Computed values

Calculations on Cu substituting for Al at the coincidence interface of RuAl(110) with Ti-terminated TiN(111) (interfacial solute density of one atom per 1.64 nm², 13:21 surface cells in coincidence at 11.3°, TiN side strained by 1.7% and -1.2%) with r²SCAN (remark: not checked against measurements; an idealized interface, with no sites tried inside the TiN; the conductor would break within itself first) yield an energy of segregation to the TiN free surface created by fracture, from a substitutional site in bulk RuAl (negative if exothermic) of 1.03 eV.